Simulation summary

When 4Ha-NbSe2 is calculated with vdW-DF2, the density of states N(E) averaged over approximately E_F ± 0.4 eV is 0.768 states/eV per atom.
When CoAuIn(11-20) in No. 156 (8.9 Å slab) is calculated with hybrid DFT (HSE06), the calculated band gap is 0.00 eV.
When Rh3Co7(110) in No. 38 (5.8 Å slab) is calculated with DFT (PBEsol), the density of states N(E) averaged over approximately E_F ± 0.2 eV is 1.124 states/eV per atom, the spin polarisation in the vicinity of the Fermi level is -44.86 % and the largest local spin magnetic moment μ_spin is 2.020 μ_B.
We ran DFT-LDA on CaY2O2 in No. 139 (remark: doubtful: it includes the strain energy of another functional's geometry) and found that its enthalpy of formation is -2.52 eV per atom.